Formula  Symmetry  Method  States at the Fermi level [per eV per atom]
FeRhSn4  I422  r2SCAN  0.52
Co2Ga3V  P4/mmm, tetragonal  r2SCAN  0.32